Calculated properties

With r2SCAN, we obtain for a (10-11)-oriented surface of LiZnCl3 (space group R-3) a surface energy of 0.15 J/m2.